First-principles data

Si(100)-(2×1), with one H on each dimer atom, recoil ejection of H from the surface, kick 50° from the outward normal at a random open azimuth to the H atom, which has 1 H-Si bond to the surface and is outermost, 1.18 nm² cell at 0 K; r2SCAN molecular dynamics (remark: not checked against measurements); outward kinetic energy left to the H once it has escaped (estimated after a recoil of 4.711 eV) 0.07 eV; outward kinetic energy left to the H once it has escaped (estimated after a recoil of 6.043 eV) 0.54 eV; outward kinetic energy left to the H once it has escaped (estimated after a recoil of 8.105 eV) 1.32 eV